formula  space group  method  arithmetic mean of the Voigt and Reuss shear moduli [GPa]  polycrystalline Young's modulus (Hill) [GPa]  elastic stiffness coefficient c11 [GPa]  elastic stiffness coefficient c12 [GPa]  elastic stiffness coefficient c13 [GPa]  elastic stiffness coefficient c33 [GPa]
trigonal RaMgSbH  P3m1  PET-MAD-S 1.6 (machine-learned potential)  18.08  46.18  69.23  25.68  22.46  41.63
YZnIn2  P4/nmm  PET-OMAD-S (machine-learned potential)  26.50  69.04  108.1  50.87  33.58  82.78